Simulation summary

| compound | case | method | remark | log10 of the net rate per site in s⁻¹ at 150 °C, ignoring competing reactions | log10 of the net rate per site in s⁻¹ at 250 °C, ignoring competing reactions | log10 of the net rate per site in s⁻¹ at 350 °C, ignoring competing reactions | log10 of the net rate per site in s⁻¹ at 450 °C, ignoring competing reactions |
|---|---|---|---|---|---|---|---|
| methylated amorphous SiO2 (a model of SiOCH), with 2.8 Si-CH3 and 1.4 OH per nm², carrying the product of O-H* + Ru(C6H6)(chd) → O-Ru(C6H6)(chd·H)* | reaction Ru(C6H6)(chd·H)* + H2 → RuH(C6H6)(chd·H)* + H* (with that H on an atom that held the fragment), 1.45 nm² cell, gas at 10 Pa | transition-state theory on ωB97M-V//r2SCAN+rVV10 | not checked against measurements; a by-product's leaving isn't counted; a lower path may exist; a product has no bond to the surface, and might desorb; one patch of a glass that a learned potential made; other bonds change too; the product can fall back, so it assumes a further step that takes 1 s; the slab may have a lower form; with estimated vibrations | -12.9 | -9.9 | -8.1 | -8.2 |